Calculated properties

With PBEsol, we obtain for the (101) surface of Ag4Al (I4/m) (10.2 Å film) an electron work function of 4.30 eV. Calculations on a (010)-cut slab of W4B3 (about 8 Å thick, with Cr for the outermost W) with PBEsol yield an electron work function of 4.68 eV.